[r²SCAN+rVV10] AlMnTh [Imma]: plasma frequency along the a axis = 3.24 eV, ω_p (E ∥ b) = 3.76 eV, plasma frequency along the c axis = 4.00 eV, largest principal plasma frequency = 4.00 eV, squared plasma energy (ħω_p)² of the majority spin channel less that of the minority channel = 0 eV²
[r2SCAN] ZrY4Si3 [P-31m]: total magnetic moment per atom = 0.02 μB per atom
[perturbation theory (r²SCAN)] CdAg2SiSe4 [I-42m]: ε_∞ used in AMSET = 7.2
[r2SCAN] holmium scandate (HoScO3) [Pnma]: density = 7.08 g/cm^3, formation energy with respect to competing phases = 21 meV atom⁻¹
[r2SCAN] MgSc2O(10-14) [R-3m]: surface formation energy = 1.03 J/m^2
[Meep, on r²SCAN] inverse perovskite InTm3N: wire grid polarizer contrast ratio at 365 nm = 24.8 dB, 365 nm transmittance as a wire-grid polarizer = 66 %
[r2SCAN] Nb3AuZn [I4mm], (110) surface: work function φ = 4.52 eV
[PBE0, of the electrons alone, at long wavelengths] GaY3O6 [Cmc2_1]: birefringence = 0.036, refr. index = 1.907
[r²SCANh] Dy12Ge5S28 [P1]: density = 5.56 g/cm^3, formation energy with respect to competing phases = 12 meV atom⁻¹; vs lab value: Dy6Ge2.5S14 (alloy, Al3.33Ce6S14 type, P63): density = 5.54 g/cm³ (directly measured density)
[r2SCAN] dreyerite (BVO), (100) surface plane: surface formation energy = 0.38 J/m^2
[r2SCAN] YSc2Rh [Pnma]: density = 5.03 g/cm^3, formation energy with respect to competing phases = 23 meV atom⁻¹, cohesive energy = 4.93 eV atom⁻¹, D(E_F) = 0.93 per eV per atom
[HSE06] SnBeCu2Te4 [I-4]: computed smallest direct gap = 0.99 eV
[r2SCAN] Pt3Ge [I4/mcm]: volume = 15.3 A^3/atom
[r2SCAN] gallium monoxide (GaO) [Imm2]: total magnetic moment per atom = 0.00 μB per atom
[HSE06 with spin-orbit coupling] SnHgAg2TeSe3 [Cm]: HSE06 k-linear spin-splitting coefficient at the CBM = 2.91 eV Å, overall proportion of CBM spin polarization along one axis from HSE06 = 99 %, E_g^dir − E_g (HSE06+SOC) = 0.00 eV, overall single-axis fraction of the VBM spin texture (HSE06) = 86 %, valley splitting Δ_v of the valence band edge at the HSE06 level = 0.000 meV, Rashba contribution to the spin texture at the conduction band edge (HSE06) = 50 %
[r2SCAN] Ca2ZnO3 [Cmc21]: total magnetic moment per atom = 0.00 μB per atom